First-principles data

Crystal & Symmetry & Case & Theory & Result & measured \\
\hline
In$_{4}$Si$_{3}$GeO$_{14}$ & R$\bar{3}$m & - & HSE06 & calculated smallest direct gap 3.920 eV; median energy of the optical transitions 12.77 eV & - \\
MgCd6ZnS8 & P-42m & at 2 GPa & WC & calculated smallest direct gap 1.345 eV & - \\
SrMgSn$_{2}$O$_{6}$ & R3 & fixed MgCdSn$_{2}$O$_{6}$ cell & r²SCAN & calculated smallest direct gap 3.458 eV & - \\
carbon bisulfide (CS$_{2}$) & Pnma & - & MVS & calculated smallest direct gap 3.562 eV & - \\
AuSbS2 & Pnma & at 3 GPa & M08-HX & calculated smallest direct gap 3.934 eV; median energy of the optical transitions 6.673 eV & - \\
Freon 13 (CClF$_{3}$) & Cmc2$_{1}$ & external pressure of 4 GPa & HSE06+D3 & calculated smallest direct gap 8.810 eV & - \\
K$_{6}$Fe$_{2}$O$_{5}$ & Cm & +0.8% [001] uniaxial strain & PBEsol & calculated smallest direct gap 1.353 eV & - \\
Sr$_{3}$AsClBr$_{2}$ & P4/mmm & (001)-plane biaxial strain: +1%, cell clamped out of plane & LC-ωPBE & calculated smallest direct gap 7.128 eV & - \\
Br & Cmce & - & GW (G0W0@HSE06) & calculated smallest direct gap 3.751 eV & - \\
HgBe$_{4}$S$_{3}$Se$_{2}$ & Imm2 & - & HSE06 & calculated smallest direct gap 2.866 eV & - \\
Ag$_{2}$CdSnTe$_{4}$ & I$\bar{4}$2m & +2% [001] uniaxial strain & M11 & calculated smallest direct gap 4.503 eV; median energy of the optical transitions 8.496 eV & - \\
scheelite strontium tungsten oxide & I4$_{1}$/a & - & PBEsol & calculated smallest direct gap 4.383 eV & - \\
Cd$_{4}$SSe$_{2}$Te & Amm2 & external pressure of 8 GPa & evGW@r2SCAN & calculated smallest direct gap 1.445 eV & - \\
stannite-type Cu$_{2}$ZnSiTe$_{4}$ & - & (001)-plane biaxial strain: +2.4%, cell clamped out of plane & M06-HF & calculated smallest direct gap 5.843 eV & unstrained Cu2ZnSiTe4 (stannite, I-42m): band gap = 1.47 eV (300 K, direct) \\
Ti$_{2}$Pd$_{2}$GaSb & Ama2 & external pressure of 10 GPa & B3PW91 & calculated smallest direct gap 1.412 eV & - \\
BaGe3Te4 & Pm & - & HSE06 & calculated smallest direct gap 0.886 eV & - \\